When rhombohedral Sn4STe3 [R-3m, rhombohedral] is calculated with N12 (remark: without LO-TO splitting), the highest-frequency Γ mode without LO–TO splitting is 178 cm^-1.

We ran GGA-PBEsol on L12 VIr3 (remark: without LO-TO splitting) and found that its highest-frequency Γ mode without LO–TO splitting is 186 cm^-1.

We ran r²SCAN on cubic MgHg3Te4 [P-43m, cubic] (remark: without LO-TO splitting) and found that its highest-frequency Γ mode without LO–TO splitting is 242 cm^-1.

We ran r²SCAN on tetragonal NaAg4Br5 [I4/mmm, tetragonal] (under biaxial strain of +1.6% in the (001) plane, other dimensions fixed) (remark: without LO-TO splitting) and found that its highest-frequency Γ mode without LO–TO splitting is 156 cm^-1.